Computed values

- MgZn2CdO4 [Pmmm]: HSE06 hybrid DFT (remark: doubtful: it includes the strain energy of another functional's geometry) formation energy -1.63 eV/atom
- ScVO3 [Pnma], (001) surface, 5.0 Å film: r2SCAN meta-GGA calculated band gap 0.52 eV
- Cl<sub>6</sub>SbSe<sub>11</sub> [Cm], distant pair: GW (G₀W₀@HSE06) (remark: doubtful: the cells may differ in a second way, such as a distortion that only some of them made, so their differences needn't come from the stated change) calculated widest gap near the Fermi level 1.211 eV, calculated gap between filled and empty levels 1.211 eV
- Ir<sub>3</sub>La<sub>2</sub>Ru [P6<sub>3</sub>/mmc]: DFT (PBEsol) calculated band gap 0.00 eV
- AlAs<sub>4</sub>BGa<sub>4</sub>Sb<sub>2</sub> [Cm]: DFT (PBEsol) hole mass (harmonic mean over directions) 0.088 m_e, shear modulus (Hill average) 43.57 GPa, Young's modulus (Hill average) 108.1 GPa, highest zone-centre vibration of the computed cell 538.0 cm⁻¹, energy of mixing from Ga2BAs2Sb and Ga2AlAs2Sb in the Imm2 structure 17.61 meV/atom, Poisson's ratio (Hill average) 0.241
- Au<sub>4</sub>LaY(101) [P4/mmm], slab thickness = 10.4 Å: DFT (PBEsol) density of states within about 0.2 eV of the Fermi level 0.490 states/eV per atom
- MgGeP2 [P-4m2], Sb substituting for P, 1 in 16: HSE06 hybrid DFT calculated widest gap near the Fermi level 0.603 eV, calculated gap between filled and empty levels 0.603 eV [measured: undoped MgGeP2 (sphalerite, F-43m): band gap 2.0 eV]
- Mo<sub>8</sub>Pt<sub>3</sub>W [P2/m], neutral Mo-site vacancy (VMo) (site 4 of 5), 24-atom supercell: r2SCAN+D3(BJ) density of states within about 0.4 eV of the Fermi level 0.850 states/eV per atom
- As<sub>5</sub>Ga<sub>6</sub>Sb [P31m], substitutional Cd on the Ga site (CdGa) (site 2 of 3), 1-in-18 replacement: r2SCAN meta-GGA (remark: doubtful) substitution energy 0.90 eV
- AlCoMn<sub>2</sub> [F-43m]: AM05 (remark: doubtful: the moment doesn't fit the electron count, so bands are partly filled on this k-mesh) largest spin moment on one atom 3.040 μB
- CaCuMg [P31m], neutral Ca interstitial (Ca<sub>i</sub>), 27-atom supercell: DFT-LDA density of states within about 0.4 eV of the Fermi level 0.609 states/eV per atom
- Cu<sub>2</sub>Ti [P6<sub>3</sub>/mmc], substitutional Zn on the Cu site (ZnCu) (site 1 of 2), 1-in-24 replacement: r2SCAN meta-GGA substitution energy -0.33 eV
- Sc4Pd2Al [R-3m], (0001) surface, 7.3 Å film: HSE06 hybrid DFT work function 2.74 eV
- Cu<sub>3</sub>S<sub>4</sub>Sb [Pmn2<sub>1</sub>], substitutional Ge on the S site (GeS) (site 3 of 3), 1-in-16 replacement: DFT (PBEsol) density of states within about 0.4 eV of the Fermi level 0.390 states/eV per atom
- Cl<sub>2</sub>FRb(110) [P4/mmm], slab thickness = 16.8 Å: DFT (PBEsol) surface energy 0.08 J/m2
- GeIn<sub>4</sub>S<sub>3</sub> [Pmmn]: r2SCAN meta-GGA lattice constant a 5.595 Å, lattice constant b 8.777 Å, lattice constant c 8.534 Å
- Al<sub>3</sub>GaInN<sub>5</sub> [Cm], substitutional C on the N site (CN) (next to 2 Al, 1 Ga and 1 In), 1-in-15 replacement: DFT (PBEsol) substitution energy 4.15 eV
- Al<sub>4</sub>AuGa<sub>2</sub>La [P4/mmm], substitutional Hg on the Ga site (HgGa), 1-in-8 replacement: r2SCAN meta-GGA lattice constant a 4.362 Å, lattice constant c 8.225 Å, mean distance from the doped site to its 5 nearest neighbours 2.614 Å, change in volume per atom 0.860 %
- InSn<sub>2</sub>Y<sub>2</sub>(100) [P4/mbm], slab thickness = 15.4 Å: DFT (PBEsol) (remark: doubtful) density of states within about 0.2 eV of the Fermi level 0.462 states/eV per atom
- Ru2NiAl3 [P4/mmm]: r2SCAN meta-GGA density of states within about 0.2 eV of the Fermi level 0.530 states/eV per atom
- BiNiSe(001) [P2<sub>1</sub>3], slab thickness = 9.2 Å: HISS density of states within about 0.2 eV of the Fermi level 0.316 states/eV per atom
- PtTa<sub>5</sub> [C2/m]: BEEF-vdW calculated band gap 0.00 eV
- Ba<sub>2</sub>LiO<sub>6</sub>Ru [Fm-3m], substitutional Cu on the Li site (CuLi), 1-in-4 replacement: PBEsol+DMFT largest lasting moment of a d shell in the paramagnet 0.925 μB, largest instantaneous moment of a d shell 1.870 μB
- BiMnSe<sub>3</sub> [P2<sub>1</sub>/m]: mBEEF magnetic moment 0.73 μB/atom